Simulation summary

With r²SCAN, we obtain for an O atom (bonded to 1 In, 1 Ga and 2 Zn at 1.87 to 2.38 Å) in a-InGaZnO (In:Ga:Zn = 1:3:2) (quenched, defect-free, sample ID 6) (remark: such values missed their lab check; a learned potential made the glass) a quadrupole coupling C_Q of ¹⁷O of 4.30 MHz and a field-gradient asymmetry η of 0.21.
With rev-vdW-DF2, we obtain for an ordered monolayer of the thiol C6H6S (R-SH → RS* + ½ H2, R = phenyl) on clean Mo(110) single-crystal surface (coverage 4.09 molecules nm⁻², 2 per surface cell) (remark: not checked against measurements; a ring has leant over, and binds through its carbons) a reaction energy per molecule (from the uncoated surface and the gas, negative if favourable) of -2.82 eV and a reaction energy per area (from the uncoated surface and the gas, negative if favourable) of -11.5 eV/nm².
Calculations on the gas-phase abstraction Ru(CH3)Cp(CO)2 + CH3 → Ru(CH2)Cp(CO)2 + CH4 with transition-state theory with Eckart tunneling on PW6B95-D3(BJ)//ωB97X-D3(BJ) (remark: not checked against measurements) yield a log10 of the rate constant in cm³ molecule⁻¹ s⁻¹ (100 °C, high-pressure limit) of -17.4, a log10 of the rate constant in cm³ molecule⁻¹ s⁻¹ (200 °C, high-pressure limit) of -16.7, a log10 of the rate constant in cm³ molecule⁻¹ s⁻¹ (300 °C, high-pressure limit) of -16.1 and a log10 of the rate constant in cm³ molecule⁻¹ s⁻¹ (400 °C, high-pressure limit) of -15.7.
With r²SCAN on HSE06 geometries, we obtain for Zr on Hf's site next to Zr on Hf's site in monoclinic HfO2 (space group P21/c) (charge -1, spin 1/2, about C1 symmetry, nucleus: O with 2 Hf at 2.00 to 2.10 Å and 1 Zr at 2.09 Å, 2.09 Å from the atom with the most spin) (remark: in a test radical the isotropic part was over 25% off the all-electron value) an isotropic ¹⁷O hyperfine coupling a of -5.11 MHz and an axial ¹⁷O hyperfine coupling b (A∥ = a + 2b) of -3.42 MHz.
Calculations on an yttrium–boron defect pair (YAl–BAl) in w-aluminium nitride (charge -1, spin 1/2, about Cs symmetry, nucleus: Al with 4 N at 1.88 to 1.92 Å and 1 B at 2.39 Å, 2.39 Å from the atom with the most spin, mean of 2 alike) with DD-PBE0 on HSE06 geometries (remark: the sign means little, as η is near 1) yield a quadrupole coupling eQVzz/h of ²⁷Al of 1.94 MHz.
With HSE, we obtain for a substitutional gold dopant (AuGe) in diamond-cubic germanium (at the measured lattice, charge -2, spin 1/2, about Cs symmetry, nucleus: Au with 4 Ge at 2.42 to 2.45 Å, part of the defect, 2.45 Å from the atom with the most spin) (remark: transition-metal guests' couplings missed their lab check; sensitive to the k-mesh; rough, as it's sensitive to the k-mesh; the orbital term is left out, and may be large) an isotropic ¹⁹⁷Au hyperfine coupling a of -23.9 MHz and an axial ¹⁹⁷Au hyperfine coupling b (A∥ = a + 2b) of 14.9 MHz.
With RPBE on rescaled r²SCAN geometries, we obtain for the Cu-O pair (Cu on Ni's site and O off-centre on a vacant Ni site) in NiAl (space group Pm-3m) (CsCl type structure, 108-site supercell, 4.39 Å apart, on lattice sites 4.96 Å apart, sharing 1 host neighbour, O beside 4 Al and 1 Ni) (remark: not checked against measurements; may include binding to the vacancy beside O) a binding energy (positive if they attract) of 0.010 eV.
With r²SCAN, we obtain for the recoil ejection of GaCl from the surface of amorphous InGaZnO₄ loaded with 7.7 nm⁻² HCl, starting from the bare surface (kick along the outward normal to the group GaCl as a whole with ligands that it shared with its neighbours, which has 3 Ga-O, 1 Ga-Cl and 1 Cl-Zn bonds to the surface and whose Ga lies 4.11 Å below the highest atom, 1.16 nm² cell at 0 K) (remark: a learned potential made the glass) a mean Bader charge of the Cl bonded to it (before the kick) of -0.61 e, a mean Bader charge of the O bonded to it (before the kick) of -1.28 e and a mean Bader charge of the Zn bonded to it (before the kick) of 1.32 e.